Formula, System, Functional, Remark, "ΔE_seg, most stable site, referenced to the like site in bulk NiSi (negative for binding) [eV]"
Al substituting for Ni at the (011) twin boundary in MnP-type NiSi, 1.51 solute atoms per nm², PBEsol, not checked against measurements, -0.67